Compound; Space group; Functional; Result
AgC3N2H6S; P-1, no. 2; r2SCAN+rVV10; "hydrogen 1s occupation number per atom 0.6; occupied H 1s band centre relative to the VBM -5.67 eV; sulfur 3p occupation number per atom 4.3; occupied S 3p band centre relative to the VBM -3.06 eV"
Cu2 Ta1 Zn1; P4mm, no. 99; r²SCAN; "spectral position of the reflectivity minimum 480 nm; reflectivity at the dip 39 %"